Simulation summary

Q: What does HISS give for the (110) surface of Ta3Nb4Mn (P4/mmm, tetragonal) (11.3 Å thick) (remark: doubtful: the cells may be in different spin or electronic states, so their differences needn't come from the stated change)?
A: The density of states within about 0.2 eV of the Fermi energy is 0.890 states/eV per atom.

Task: estimate the r2SCAN result for an ultrathin sheet of Zr2PS2 (R-3m, rhombohedral) (1-layer slab).
Answer: density of states within about 0.2 eV of the Fermi energy 0.368 states/eV per atom

Task: estimate the PBEsol result for the (110) surface of Sc3ZnN (Cmcm, orthorhombic) (12.5 Å thick).
Answer: density of states within about 0.2 eV of the Fermi energy 0.913 states/eV per atom

Task: estimate the HSE06 result for the (010) surface of ScZr4In (Cmmm) (7.1 Å film).
Answer: density of states within about 0.2 eV of the Fermi energy 1.537 states/eV per atom

Task: estimate the PBEsol result for the (100) surface of BaRuZnP (P4/nmm) (4.0 Å film).
Answer: density of states within about 0.2 eV of the Fermi energy 1.084 states/eV per atom

Q: What does WC give for a (11-20) film of LaHg2 (about 8 Å thick)?
A: The density of states within about 0.2 eV of the Fermi energy is 0.984 states/eV per atom.

Q: What does vdW-DF3-opt2 give for Hf3Ti3Ge2Si (P-62m, hexagonal)?
A: The density of states within about 0.2 eV of the Fermi energy is 0.535 states/eV per atom.

Task: estimate the HSE06 result for a thin film exposing the (110) face of BaPdGa (around 10 Å in thickness, indices relative to the ordered structure's axes, outermost Ba exchanged for Sr).
Answer: density of states within about 0.2 eV of the Fermi energy 0.515 states/eV per atom

Task: estimate the rMS-RPBEl result for a thin film exposing the (100) face of SrRhZn (~9 Å thick, indexed on the ordered crystal's axes) (remark: doubtful).
Answer: density of states within about 0.2 eV of the Fermi energy 0.334 states/eV per atom

Task: estimate the HSE06 result for the (110) surface of HfNb2Mo (P4/mmm) (4.6 Å film).
Answer: density of states within about 0.2 eV of the Fermi energy 0.916 states/eV per atom

Task: estimate the r²SCAN+rVV10 result for the (10-11) surface of W7Co6 (R-3m) (8.1 Å film).
Answer: density of states within about 0.2 eV of the Fermi energy 1.013 states/eV per atom

Q: What does SG4 give for the (10-10) surface of Ti2Al (P-62m, hexagonal) (8.7 Å thick)?
A: The density of states within about 0.2 eV of the Fermi energy is 0.939 states/eV per atom.

Q: What does PBEsol give for the (10-10) surface of NbV2 (P63/mmc, hexagonal) (8.7 Å thick)?
A: The density of states within about 0.2 eV of the Fermi energy is 1.225 states/eV per atom.

Q: What does PBEsol give for the (001) surface of Ti4MnSe8 (F-43m, cubic) (5.2 Å thick)?
A: The density of states within about 0.2 eV of the Fermi energy is 0.791 states/eV per atom, the spin polarisation near the Fermi level is 64.68 % and the largest on-site spin moment is 4.098 μB.

Q: What does TM give for the (001) surface of Ti2Mo (I4/mmm, tetragonal) (14.1 Å thick)?
A: The density of states within about 0.2 eV of the Fermi energy is 1.601 states/eV per atom.

Q: What does LDA give for MgTi (P4/nmm, tetragonal)?
A: The density of states within about 0.2 eV of the Fermi energy is 0.585 states/eV per atom and the average electron speed at the Fermi level is 3.053 10⁵ m/s.

Task: estimate the MGGAC result for the (100) surface of HfZrGa2 (I-4m2, tetragonal) (9.6 Å thick).
Answer: density of states within about 0.2 eV of the Fermi energy 0.691 states/eV per atom

Q: What does rVV10 give for a sheet of Si2Te3 (P-31m) (1 layer)?
A: The density of states within about 0.2 eV of the Fermi energy is 0.469 states/eV per atom.

Task: estimate the r²SCAN+SOC result for epsilon-Cu3Sn (Pmmn, orthorhombic).
Answer: density of states within about 0.2 eV of the Fermi energy 0.259 states/eV per atom

Task: estimate the BLYP result for the (11-20) surface of IrCo4Ag3 (P3m1, trigonal) (6.7 Å thick).
Answer: density of states within about 0.2 eV of the Fermi energy 0.914 states/eV per atom, spin polarisation near the Fermi level -49.45 % and largest on-site spin moment 1.945 μB

Q: What does r²SCAN+D3(BJ) give for the (110) surface of Heusler TiCu2Al (8.4 Å thick)?
A: The density of states within about 0.2 eV of the Fermi energy is 0.584 states/eV per atom.

Task: estimate the rVV10 result for the (101) surface of TiNb4Mo5 (P4/mmm, tetragonal) (12.5 Å thick).
Answer: density of states within about 0.2 eV of the Fermi energy 0.906 states/eV per atom

Q: What does r²SCAN+SOC give for TlFeSe2 (C2/m) (remark: not the ground state; doubtful)?
A: The density of states within about 0.2 eV of the Fermi energy is 0.678 states/eV per atom.

Task: estimate the rev-vdW-DF2 result for the (110) surface of Sr2PdAg (Fm-3m, cubic) (7.9 Å thick).
Answer: density of states within about 0.2 eV of the Fermi energy 0.471 states/eV per atom

Task: estimate the PBEsol result for the (110) surface of TiPt2Zn2 (C2/m, monoclinic) (9.8 Å thick).
Answer: density of states within about 0.2 eV of the Fermi energy 0.696 states/eV per atom

Q: What does r2SCAN give for a thin film exposing the (110) face of Ba3Pd2Ge4 (around 8 Å in thickness, indices relative to the ordered structure's axes, outermost Pd exchanged for Pt)?
A: The density of states within about 0.2 eV of the Fermi energy is 0.599 states/eV per atom.

Q: What does r2SCAN give for the (100) surface of ScCo4Sb2 (P42/mnm) (3.6 Å film)?
A: The density of states within about 0.2 eV of the Fermi energy is 0.599 states/eV per atom, the spin polarisation near the Fermi level is -22.92 % and the largest on-site spin moment is 2.073 μB.

Task: estimate the r2SCAN result for a thin film exposing the (100) face of BaAu4As2 (around 12 Å in thickness, indices relative to the ordered structure's axes, outermost Au exchanged for Hg) (remark: doubtful).
Answer: density of states within about 0.2 eV of the Fermi energy 0.443 states/eV per atom

Q: What does HSE06 give for the (100) surface of Ni7Ge2Si (I4/mmm, tetragonal) (5.4 Å thick)?
A: The density of states within about 0.2 eV of the Fermi energy is 0.280 states/eV per atom.

Task: estimate the PBEsol result for Pb2CdSSe2 (I4mm, tetragonal).
Answer: density of states within about 0.2 eV of the Fermi energy 0.082 states/eV per atom

Q: What does PBEsol give for the (100) surface of Pt2Ni (I4/mmm, tetragonal) (6.8 Å thick)?
A: The density of states within about 0.2 eV of the Fermi energy is 1.739 states/eV per atom, the spin polarisation near the Fermi level is -35.00 % and the largest on-site spin moment is 0.856 μB.

Q: What does LDA give for the (100) surface of SnGe7C2 (I-4m2) (3.7 Å film) (remark: doubtful)?
A: The density of states within about 0.2 eV of the Fermi energy is 0.267 states/eV per atom.